gas-phase ion-pair formation e⁻ + GeMe3(iPr) → GeMe2(iPr)⁺ + CH3⁻ + e⁻ by CCSD(T)//ωB97X-D3(BJ) (remark: not checked against measurements) → reaction threshold energy from thermochemistry at 0 K 9.65 eV
gas-phase dissociative electron attachment e⁻ + YCl2(OSiMe3) → YCl2⁻ + OSiMe3 by PBE0-D3(BJ)//ωB97X-D3(BJ) (remark: not checked against measurements) → reaction threshold energy from thermochemistry at 0 K 4.27 eV
GeF(N(SiMe3)2) + e⁻ → GeF + [N(SiMe3)2]⁺ (rearranged) + 2 e⁻, gas phase, hmds: bis(trimethylsilyl)amido by r2SCAN-D4//ωB97X-D3(BJ) (remark: not checked against measurements) → reaction threshold energy from thermochemistry at 0 K 9.66 eV
gas-phase dissociative electron attachment e⁻ + Hf(NH2)3(NMe2) → Hf(NH2)2(NMe2)⁻ + NH2 by CCSD(T)//ωB97X-D3(BJ) (remark: not checked against measurements) → reaction threshold energy from thermochemistry at 0 K 4.12 eV